* RuC2O2F2 [Cmce, no. 64]: the Bethe-Salpeter equation for an X-ray absorption spectrum (on r2SCAN's bands) O K-edge XANES first-peak cross section (BSE) 6.85 Mb
* C2O2F6 [C2, no. 5]: the Bethe-Salpeter equation for an X-ray absorption spectrum (on r2SCAN's bands) O K-edge XANES first-peak cross section (BSE) 6.06 Mb